Simulation summary

Formula	Space group	System	Theory	Remark	Result
AlCCr3	Pm-3m	double counting: fixed, bands: r2scan, kelvin: 600	r2SCAN+DMFT at 600 K with a fixed double counting, paramagnetic	-	PM-state E_gap (DMFT) 0.0 eV; max. long-lived local moment mz (DMFT, PM phase) 0.78 μ_B; largest instantaneous local magnetic moment along one axis from DMFT 2.15 μ_B
Bi2NbSb	Pccm	-	r2SCAN+rVV10	-	theoretical band gap 0.00 eV
KS10Sn4Y	C2/m	-	r2SCAN+rVV10	-	monolayer ionization potential 7.29 eV; vacuum level offset ΔE_vac between the two sides of an isolated layer 0.00 eV; theoretical band gap shift of the free-standing single layer relative to the bulk 0.17 eV; isolated-layer net areal moment density m/A 0 μB per nm²; energy cost of exfoliation per unit area (ΔE_exf) 15.9 meV Å⁻²
FeHfNS2	P3m1	-	r2SCAN+rVV10	-	ρ_calc 6.41 g/cc; energy relative to competing phases 66 meV/atom; cohesive energy (E_coh) 5.75 eV atom⁻¹; DOS(EF) 0.14 per eV per atom
TlAcTe2	Fm-3m	-	HSE06 hybrid DFT	-	theoretical band gap 1.13 eV
NiScSi3	Cmmm	-	r2SCAN meta-GGA	-	volume per atom 15.1 Å3/atom
AlAs4Mn3Mo	P21/m	-	r2SCAN+rVV10	-	formation energy from the elements -0.35 eV atom⁻¹
BeCd2HgTe4	I-4	-	r2SCAN+rVV10	-	magnetization M 0.00 μB per atom
Ag2NiZr	Cmcm	-	r2SCAN meta-GGA	-	ρ_calc 8.95 g/cc; energy relative to competing phases 15 meV/atom; cohesive energy (E_coh) 4.23 eV atom⁻¹; DOS(EF) 0.51 per eV per atom
CrNb11O12	I4/mmm	-	r2SCAN meta-GGA	-	bulk modulus K 252 GPa
Sc2Cr3S12	C2/m	(001) surface	r2SCAN meta-GGA	may be polar	E_surf 0.28 J m⁻²
PbAuInO5	P3m1	-	r2SCAN+rVV10	-	theoretical band gap 0.00 eV
AsSiTi2	Cmcm	-	r2SCAN meta-GGA	-	volume per atom 15.9 Å3/atom
Ni4V4SbTe7	Pm	double counting: fixed, bands: pbesol, kelvin: 600	PBEsol+DMFT at 600 K with a fixed double counting, paramagnetic	-	PM-state E_gap (DMFT) 0.0 eV; DMFT mass enhancement 1.70; DMFT-calculated electronic heat capacity coefficient per f.u. 56.7 mJ/(mol K²); max. long-lived local moment mz (DMFT, PM phase) 0.95 μ_B; largest instantaneous local magnetic moment along one axis from DMFT 2.17 μ_B
Li2BeC3	Pmma	(100) surface	r2SCAN meta-GGA	-	WF 2.50 eV
K5Te12Ti6	Pm	-	r2SCAN+rVV10	-	formation energy from the elements -1.01 eV atom⁻¹